{"formula": "1T-MnLi₂O₂", "xc": "r2SCAN meta-GGA", "heat of formation [eV atom⁻¹]": -1.93}
{"formula": "Ta₇InO₁₉", "sg": "P6̄c2, No. 188", "case": "copper interstitial (Cuᵢ)", "xc": "the study of a defect (r2SCAN, against HSE06's band edges)", "defect formation enthalpy at mid-gap EF under the growth conditions most favourable to the defect [eV]": -0.53, "formation energy of interstitial Cu at mid-gap, referenced to elemental Cu [eV]": -0.53}
{"formula": "Cu₆ZrSi₂(112) surface", "sg": "P4/mmm, No. 123", "xc": "the study of adsorption in HSE06+D4 (starting from r2SCAN's structures)", "H adsorption energy (HSE06+D4) [eV]": -0.44}
{"formula": "Sc₁₆PdBi₁₅S₄₈", "sg": "P1, No. 1", "xc": "r2SCAN meta-GGA", "density [g/cc]": 4.81, "energy relative to the most stable decomposition products [meV per atom]": 58, "cohesive energy Ec [eV atom⁻¹]": 4.31}
{"formula": "Bi2Sn2Se5", "sg": "P-3m1", "xc": "vdW-DF-cx", "heat of formation [eV atom⁻¹]": -0.41}
{"formula": "rutile titanium dioxide", "case": "iron at the titanium position (Fe_Ti)", "xc": "r2SCAN, against HSE06's band edges", "donor ionization energy ΔED from the conduction band edge [eV]": 2.40, "acceptor transition level relative to the valence band maximum [eV]": 1.12, "deepest defect level measured from the nearest band edge [eV]": 1.12}
{"formula": "Fe3Si", "sg": "Fm-3m", "xc": "r2SCAN meta-GGA", "incompressibility [GPa]": 176}
{"formula": "gadolinium bromotungstate", "sg": "P1̄, No. 2", "xc": "a search for hops corrected in HSE06 (with a learned potential, which alone relaxed some or all structures)", "HSE06-calculated migration energy Em of Cu_i along the easiest route [eV]": 0.545}